Task: estimate the r2SCAN+rVV10 result for lanthanum replacing hafnium paired with a vacancy of oxygen at the 180-degree domain wall on (010) in polar orthorhombic (Pca21) Hf0.5Zr0.5O2 (X_2^- mode changes sign across the DW, polar layers unshifted (locally Pbca), [001] layered cation ordering, q = +1, pair at (0, 0, 0) and (0.25, -0.25, -0.25) in the nonpolar reference cell, O_3c site, 1 pair/53 Å² of DW, DW motion by O shifts across the cation plane) (remark: not checked against measurements; the defect partly reverses its neighbours; the defect changes its form as the wall passes; a layer can be half reversed, so the wall's places are only nominal; a lower path may be missing; a lower form on the path isn't counted; a well on the path isn't counted; an upper bound; uncorrected for its images' field, which can attract the wall).
Answer: migration barrier for the domain-wall step through the defect, easier direction 1.271 eV and E_a for the wall step through the defect, harder direction 1.513 eV

Task: estimate the CCSD(T)//ωB97X-D3(BJ) result for the gas-phase conversion of Al(CH3)2Cl to Al(SiH3)(CH3)2 via silylation by SiH4 with release of HCl (remark: not checked against measurements).
Answer: H(TS) − H(separated reactants) at 298 K on the singlet (S = 0) surface 174.6 kJ mol⁻¹